Calculations on hexagonal GaP (biaxially strained by -1.5% in the (0001) plane) with TASK yield an electron band mass of 0.34 mₑ. Experiment gives GaP (F-43m) an electron mass of 0.25 m_e (n-type, cyclotron mass, B along [100], pulsed-field cyclotron resonance).
Calculations on TiO₂-B (biaxially strained by +1.5% in the (001) plane) with GFN1-xTB (tight binding) (remark: doubtful) yield an electron band mass of 2.65 mₑ. In the lab, unstrained TiO2 (anatase, I41/amd) shows an electron mass of 1 m_e (smallest effective mass, slightly oxygen-deficient).
With DFT-LDA, we obtain for Cd3ZnSe4 (Pm) (+1.6% uniaxial strain along [100]) an electron band mass of 0.05 mₑ.
With DFT (PBEsol), we obtain for Ca₂SrTi₃O₉ (Amm2) an electron band mass of 0.65 mₑ.
With revTPSS, we obtain for BAlN₂ (P4̄m2) an electron band mass of 0.41 mₑ.
With DFT (PBEsol), we obtain for an ultrathin sheet of GeSb₂Te₄ an electron band mass of 0.09 mₑ.
With DFT (PBEsol), we obtain for SnGeSi₂O₈ (Imm2) (biaxially strained by -2% in the (001) plane) an electron band mass of 0.32 mₑ.
With optB88-vdW, we obtain for WMoTe4 (P-6m2) (-2.25% biaxial strain in the (0001) plane, other dimensions held) an electron band mass of 0.42 mₑ.
With DFT (PBEsol), we obtain for HfGe₂SiO₈ (Cmmm) an electron band mass of 0.33 mₑ.
With DFT-LDA, we obtain for ordered Ge₁.₅Si₁.₅N₄ (C2) ([001] axis strained uniaxially by -2.4%) an electron band mass of 0.47 mₑ.
With DFT (PBE), we obtain for La₂ScAlO₆ (P4/mmm) an electron band mass of 0.66 mₑ.
Calculations on cubic LaAlO3 (Pm-3m) (+1.6% biaxial strain in the (001) plane) with r2SCAN+D4 yield an electron band mass of 0.53 mₑ.
With WC, we obtain for ordered Sn₀.₅Ge₀.₅O₂ (P2/c) an electron band mass of 0.16 mₑ.
With mBJ, we obtain for LiCu₇O₄ (C2/m) an electron band mass of 1.43 mₑ.
With DFT (PBEsol), we obtain for B₅P₃As₂ (R3m) ((0001) in-plane biaxial strain of +3%, no out-of-plane cell relaxation) an electron band mass of 0.34 mₑ.
Calculations on Ga5P3As2 (R3m) (-1.2% biaxial strain in the (0001) plane) with PW91 yield an electron band mass of 0.07 mₑ.
With DFT (PBE), we obtain for AlNbO₄ (Cmmm) (biaxially strained by -1% in the (001) plane) an electron band mass of 0.88 mₑ.
With DFT (PBE), we obtain for Li₂Be₂GeS (P4mm) an electron band mass of 0.56 mₑ.
Calculations on Ba₂SI₂ (Ibam) with DFT (PBE) yield an electron band mass of 0.61 mₑ.
Calculations on ZrGeSi₄N₈ (R3m) with DFT-LDA yield an electron band mass of 0.40 mₑ.
With DFT (PBEsol), we obtain for ordered AlP₀.₇₅As₀.₂₅ (Amm2) an electron band mass of 0.30 mₑ.
With WC, we obtain for matlockite-type BaFCl (P4/nmm) an electron band mass of 0.56 mₑ.
Calculations on half-Heusler TaFeSb (F-43m) (+1% biaxial strain in the (001) plane, other dimensions held) with WC (remark: doubtful) yield an electron band mass of 0.34 mₑ.
Calculations on CsBaI₃ (Pnma) ([001] axis strained uniaxially by -2.25%) with r2SCAN meta-GGA yield an electron band mass of 0.97 mₑ.